DFT results

KGaBiH [P3m1, No. 156] / r2SCAN+rVV10 / m$_{h}$* (ab plane): 0.23 m_e / effective hole mass along the crystallographic c axis: 5.3 m_e
Bi2Sn5S8 [P-3m1] / r2SCAN+rVV10 / solar absorptance α$_{s}$ (opaque): 50 % / daylight transmittance of a 10 nm film: 18 % / width of the hyperbolic region: 0.00 eV / average interband contribution to Im(ε) in the 800–2500 nm range: 11
ScZr$_{3}$ [Pmm2, No. 25] / DFT (r2SCAN) / bulk resistivity times mean free path along the axis where the product is largest: 38.4 ×10⁻¹⁶ Ω m²
Na$_{3}$In$_{3}$TcO$_{8}$ [R$\bar{3}$m, No. 166] / DFT (r2SCAN) / shortest Tc–O distance: 2.04 Å / shortest In–O distance: 2.18 Å / shortest Na–O distance: 2.43 Å
CsSr$_{2}$PuO$_{5}$ [Immm, No. 71] / DFT (r2SCAN) / m$_{e}$* along c: 19 m_e
KZnPdCl$_{6}$ [C2, No. 5] / r2SCAN+rVV10 shifted to the HSE06 gap / long-wavelength limit of the optical refractive index n$_{∞}$: 1.95 / electronic part of the relative permittivity (ε$_{el}$): 3.80 / refractive index at 589 nm: 2.00 / Δn(λ → ∞): 0.127 / birefringence Δn at 589 nm: 0.155 / photon energy at which the direct absorption coefficient reaches 1 μm⁻¹: 1.95 eV
Sr2GeI6 [R-3m] / r2SCAN+rVV10 / ΔE$_{hull}$: 37 meV per atom / cohesive energy of the solid: 3.21 eV per atom / calculated density: 4.46 g/cc / ΔH$_{f}$ (incl. SOC): -1.345 eV per atom
La$_{3}$Ir$_{3}$Si$_{2}$ [Pnma, No. 62] / DFT (r2SCAN) / La 5d contribution to N(E$_{F}$) in states per eV per La atom: 0.77 / La 4f contribution to N(E$_{F}$) in states per eV per La atom: 0.080 / Ir 5d contribution to N(E$_{F}$) in states per eV per Ir atom: 0.36 / Si 3p contribution to N(E$_{F}$) in states per eV per Si atom: 0.35
AgCuZrS$_{3}$ [Pnma, No. 62] / DFT (r2SCAN) / energy spacing of the two uppermost valence bands: 0.00 eV
Sc2RuZn2 [I4/mmm] / DFT (r2SCAN) / C$_{abs}$/V of a small sphere in water (400–700 nm): 14 μm²/μm³ / C$_{abs}$/V of a small sphere in water (700–1350 nm): 3.6 μm²/μm³
Y$_{6}$SbS$_{5}$ [C2/m, No. 12] / DFT (r2SCAN) / imaginary dielectric function ε$_{2}$ (interband only) at 0.5 eV: 55 / imaginary dielectric function ε$_{2}$ (interband only) at 0.75 eV: 41 / imaginary dielectric function ε$_{2}$ (interband only) at 1 eV: 18 / imaginary dielectric function ε$_{2}$ (interband only) at 1.25 eV: 8.4 / imaginary dielectric function ε$_{2}$ (interband only) at 1.5 eV: 4.9 / imaginary dielectric function ε$_{2}$ (interband only) at 2 eV: 2.6
Ba$_{2}$Mn$_{3}$As$_{2}$O$_{2}$ [I4/mmm, No. 139] / DFT (r2SCAN) / K$_{0}$: 64 GPa